First-principles data

With r²SCAN, of the electrons alone, at long wavelengths, we obtain for hexagonal Ba2(OH)3I [P-62m] a Δn of 0.044 and an index of refraction of 1.831.